{"formula": "ZrI2", "case": "Cl substituting for I (site 1 of 2) in a sheet, 1 in 24", "xc": "PBEsol", "substitution energy [eV]": -0.79}
{"formula": "Na₂US₃(010) surface", "sg": "No. 12", "case": "5.9 Å thick layer", "xc": "r²SCAN", "remark": "doubtful", "electron affinity [eV]": 2.75}